With DFT (PBEsol), we obtain for Li2YSbSe4 (#10) an average volume per atom of 22.4 Å^3/atom.
With PET-OMat-S (machine-learned potential), we obtain for La3ScS (Pm-3m) an average volume per atom of 34.3 Å^3/atom.
With AM05, we obtain for HfSiC2 (#26) (under biaxial strain of -1.2% in the (001) plane) an average volume per atom of 12.5 Å^3/atom.
With MEAM (force field), we obtain for MnNi5 (#65) an average volume per atom of 11.2 Å^3/atom.
With HSE06 hybrid DFT, we obtain for LaInSiGe (P3m1) an average volume per atom of 24.3 Å^3/atom.
Calculations on InGa2AlSb4 (#82) (+2% axial strain in the [110] direction) with PET-MAD-S 1.6 (machine-learned potential) yield an average volume per atom of 30.8 Å^3/atom.
With r2SCAN+SOC, we obtain for Hf2Pb (#139) an average volume per atom of 22.3 Å^3/atom.
With MACE-MPA-0 (machine-learned potential), we obtain for CoCu (Amm2) an average volume per atom of 11.4 Å^3/atom.